Simulation summary

We ran HSE06 on r2SCAN geometries on a Zn atom (neighbours O at 1.93 and 1.97 Å; H at 1.64 Å; nearest metal Zn at 2.78 Å; 1.58 Å from the defect) at an O vacancy holding one H (charge 0; as H on metal; the missing O was bonded to 4 Zn; nearest metals Zn at 1.5 Å, Zn at 1.6 Å, Zn at 1.8 Å, Zn at 2.4 Å and Zn at 3.5 Å) in amorphous Ga-Zn oxide (Ga:Zn = 1:2) (remark: not checked against measurements; a learned potential made the glass; the isotropic part lacks core polarization; this form is never the stable one in HSE06) and found that its isotropic ⁶⁷Zn hyperfine coupling is -25.0 MHz, its principal ⁶⁷Zn hyperfine value (smallest in size) is -11.2 MHz, its principal ⁶⁷Zn hyperfine value (middle in size) is -29.7 MHz and its principal ⁶⁷Zn hyperfine value (largest in size) is -34.0 MHz.

We ran LAK on r2SCAN geometries on a Zn atom (neighbours O at 1.90, 1.95, 2.01 and 2.06 Å; nearest metal Zn at 2.81 Å; 4.79 Å from the defect) at an O vacancy holding one H (charge 0; as H on metal; the missing O was bonded to 1 In and 2 Zn; nearest metals Zn at 1.6 Å, In at 2.1 Å, In at 2.5 Å, Ga at 3.0 Å and Zn at 3.0 Å) in amorphous In-Ga-Zn oxide (In:Ga:Zn = 1:1:4) (remark: not checked against measurements; a learned potential made the glass; the isotropic part lacks core polarization; this form is never the stable one in HSE06) and found that its isotropic ⁶⁷Zn hyperfine coupling is 12.4 MHz, its principal ⁶⁷Zn hyperfine value (smallest in size) is 11.7 MHz, its principal ⁶⁷Zn hyperfine value (middle in size) is 11.9 MHz and its principal ⁶⁷Zn hyperfine value (largest in size) is 13.7 MHz.

When a Zn atom (neighbours O at 1.94, 2.01, 2.04 and 2.07 Å; nearest metal Zn at 2.89 Å; 5.28 Å from the defect) at an O vacancy (charge +1; the missing O was bonded to 2 Ga and 1 Zn; nearest metals Ga at 1.9 Å, Zn at 2.3 Å, Ga at 2.4 Å, Zn at 3.1 Å and Ga at 3.5 Å) in amorphous phase of In-Ga-Zn-O with 1:1:2 cation stoichiometry is calculated with HSE06 on r2SCAN geometries (remark: not checked against measurements; a learned potential made the glass; the isotropic part lacks core polarization; this form is never the stable one in HSE06), the isotropic ⁶⁷Zn hyperfine coupling is 23.3 MHz, the principal ⁶⁷Zn hyperfine value (smallest in size) is 22.3 MHz, the principal ⁶⁷Zn hyperfine value (middle in size) is 22.7 MHz and the principal ⁶⁷Zn hyperfine value (largest in size) is 24.9 MHz.

When a Zn atom (neighbours O at 1.92, 2.01 and 2.14 Å; nearest metal Zn at 2.68 Å; 3.04 Å from the defect) with the most spin in its sphere at an O vacancy holding one H (charge 0; as H on metal; the missing O was bonded to 3 In; nearest metals In at 2.0 Å, In at 2.0 Å, In at 2.3 Å, Zn at 2.8 Å and Zn at 3.0 Å) in amorphous phase of In-Ga-Zn-O with 4:2:3 cation stoichiometry is calculated with HSE06 on r2SCAN geometries (remark: not checked against measurements; a learned potential made the glass; it may ionize in a larger cell; the isotropic part lacks core polarization; this form is never the stable one in HSE06), the isotropic ⁶⁷Zn hyperfine coupling is 532 MHz, the principal ⁶⁷Zn hyperfine value (smallest in size) is 520 MHz, the principal ⁶⁷Zn hyperfine value (middle in size) is 522 MHz and the principal ⁶⁷Zn hyperfine value (largest in size) is 553 MHz.

When a Zn atom (neighbours O at 1.86, 1.97 and 2.12 Å; H at 1.78 Å; nearest metal In at 3.02 Å; 1.78 Å from the defect) at an O vacancy holding one H (charge 0; as H on metal; the missing O was bonded to 1 In, 1 Ga and 2 Zn; nearest metals Ga at 2.0 Å, Zn at 2.2 Å, In at 2.3 Å, Zn at 2.4 Å and In at 3.5 Å) in amorphous InGaZnO4 is calculated with r2SCAN (remark: not checked against measurements; a learned potential made the glass; it may ionize in a larger cell; the isotropic part lacks core polarization; this form is never the stable one in HSE06), the isotropic ⁶⁷Zn hyperfine coupling is 12.7 MHz, the principal ⁶⁷Zn hyperfine value (smallest in size) is 11.1 MHz, the principal ⁶⁷Zn hyperfine value (middle in size) is 11.6 MHz and the principal ⁶⁷Zn hyperfine value (largest in size) is 15.4 MHz.

We ran HSE06 on r2SCAN geometries on a Zn atom (neighbours O at 1.93, 2.02 and 2.02 Å; H at 1.67 Å; nearest metal Zn at 2.70 Å; 1.67 Å from the defect) at an O vacancy holding one H (charge 0; as H on metal; the missing O was bonded to 2 In and 1 Zn; nearest metals Zn at 2.0 Å, In at 2.1 Å, In at 2.6 Å, Zn at 2.8 Å and Zn at 3.0 Å) in amorphous InZnO_x (In/Zn = 1/5) (remark: not checked against measurements; a learned potential made the glass; it may ionize in a larger cell; the isotropic part lacks core polarization; this form is never the stable one in HSE06) and found that its isotropic ⁶⁷Zn hyperfine coupling is 95.0 MHz, its principal ⁶⁷Zn hyperfine value (smallest in size) is 91.0 MHz, its principal ⁶⁷Zn hyperfine value (middle in size) is 91.0 MHz and its principal ⁶⁷Zn hyperfine value (largest in size) is 104 MHz.

When a Zn atom (neighbours O at 1.92, 1.96 and 2.01 Å; nearest metal In at 2.73 Å; 1.93 Å from the defect) at an O vacancy with one H 2.6 Å away (charge 0; as H on metal; the missing O was bonded to 3 In and 1 Zn; the metals nearest to the vacant site are In at 1.8 Å, Zn at 1.9 Å, In at 2.2 Å, In at 2.7 Å and In at 3.4 Å) in amorphous In-Zn oxide (In:Zn = 2:1) is calculated with HSE06 on r2SCAN geometries (remark: not checked against measurements; a learned potential made the glass; the structure isn't a minimum in HSE06; it may ionize in a larger cell; the isotropic part lacks core polarization; this form is never the stable one in HSE06), the isotropic ⁶⁷Zn hyperfine coupling is 146 MHz, the principal ⁶⁷Zn hyperfine value (smallest in size) is 133 MHz, the principal ⁶⁷Zn hyperfine value (middle in size) is 139 MHz and the principal ⁶⁷Zn hyperfine value (largest in size) is 165 MHz.

When a Zn atom (neighbours O at 1.94, 1.95 and 2.00 Å; nearest metal Zn at 2.51 Å; 2.19 Å from the defect) at an O vacancy holding one H (charge 0; as H on metal; the missing O was bonded to 5 Zn; nearest metals Zn at 2.0 Å, Zn at 2.2 Å, Zn at 2.2 Å, Zn at 2.4 Å and Zn at 2.5 Å) in amorphous GaZnO_x (Ga/Zn = 1/5) is calculated with LAK on r2SCAN geometries (remark: not checked against measurements; a learned potential made the glass; it may ionize in a larger cell; the isotropic part lacks core polarization; this form is never the stable one in HSE06), the isotropic ⁶⁷Zn hyperfine coupling is 223 MHz, the principal ⁶⁷Zn hyperfine value (smallest in size) is 210 MHz, the principal ⁶⁷Zn hyperfine value (middle in size) is 214 MHz and the principal ⁶⁷Zn hyperfine value (largest in size) is 243 MHz.

We ran LAK on r2SCAN geometries on a Zn atom (neighbours O at 1.92, 1.95, 2.05 and 2.15 Å; nearest metal Ga at 2.95 Å; 5.34 Å from the defect) at an O vacancy holding one H (charge 0; as H on metal; the missing O was bonded to 3 Ga; nearest metals Ga at 2.2 Å, Ga at 2.3 Å, Ga at 2.4 Å, Ga at 2.7 Å and Zn at 3.0 Å) in amorphous Ga-Zn oxide (Ga:Zn = 2:1) (remark: not checked against measurements; a learned potential made the glass; the isotropic part lacks core polarization; this form is never the stable one in HSE06) and found that its isotropic ⁶⁷Zn hyperfine coupling is 5.3 MHz, its principal ⁶⁷Zn hyperfine value (smallest in size) is 5.0 MHz, its principal ⁶⁷Zn hyperfine value (middle in size) is 5.2 MHz and its principal ⁶⁷Zn hyperfine value (largest in size) is 5.6 MHz.

When a Zn atom (neighbours O at 1.97, 2.01, 2.02 and 2.24 Å; nearest metal Ga at 2.97 Å; 2.05 Å from the defect) at an O vacancy holding one H (charge 0; as H on metal; the missing O was bonded to 1 In, 2 Ga and 1 Zn; nearest metals Ga at 1.9 Å, Zn at 2.1 Å, Ga at 2.5 Å, In at 2.7 Å and Ga at 3.3 Å) in amorphous phase of In-Ga-Zn-O with 2:3:1 cation stoichiometry is calculated with HSE06 on r2SCAN geometries (remark: not checked against measurements; a learned potential made the glass; it may ionize in a larger cell; the isotropic part lacks core polarization; this form is never the stable one in HSE06), the isotropic ⁶⁷Zn hyperfine coupling is 163 MHz, the principal ⁶⁷Zn hyperfine value (smallest in size) is 157 MHz, the principal ⁶⁷Zn hyperfine value (middle in size) is 159 MHz and the principal ⁶⁷Zn hyperfine value (largest in size) is 173 MHz.

When the metal with the most spin at an O vacancy holding one H (charge 0; with one electron trapped on metals) in amorphous phase of In-Ga-Zn-O with 1:3:6 cation stoichiometry is calculated with r2SCAN (remark: not checked against measurements; a learned potential made the glass; the isotropic part lacks core polarization; such forms are almost never the stable ones; most sites may ionize in a larger cell), the isotropic ⁶⁷Zn hyperfine coupling (mean over 8 sites where that is Zn) is 335 MHz, the isotropic ⁶⁷Zn hyperfine coupling (lowest of 8 sites where that is Zn) is 250 MHz, the isotropic ⁶⁷Zn hyperfine coupling (highest of 8 sites where that is Zn) is 451 MHz and the scatter (1σ) of the isotropic ⁶⁷Zn hyperfine coupling (over 8 sites where that is Zn) is 71 MHz.

We ran HSE06 on r2SCAN geometries on a Zn atom (neighbours O at 1.90 and 1.99 Å; H at 1.69 Å; nearest metal In at 2.77 Å; 1.69 Å from the defect) at an O vacancy holding one H (charge 0; as H on metal; the missing O was bonded to 2 In and 1 Zn; nearest metals Zn at 1.8 Å, In at 2.2 Å, In at 2.3 Å, Zn at 2.9 Å and Ga at 3.5 Å) in amorphous In-Ga-Zn oxide (In:Ga:Zn = 2:1:2) (remark: not checked against measurements; a learned potential made the glass; it may ionize in a larger cell; the isotropic part lacks core polarization; this form is never the stable one in HSE06) and found that its isotropic ⁶⁷Zn hyperfine coupling is 243 MHz, its principal ⁶⁷Zn hyperfine value (smallest in size) is 230 MHz, its principal ⁶⁷Zn hyperfine value (middle in size) is 232 MHz and its principal ⁶⁷Zn hyperfine value (largest in size) is 266 MHz.